Computed values

r2SCAN meta-GGA predicts that Ni5Sn [Cmmm] has a density of electronic states g(E) within roughly 0.2 eV on either side of the Fermi level of 1.364 states/eV per atom.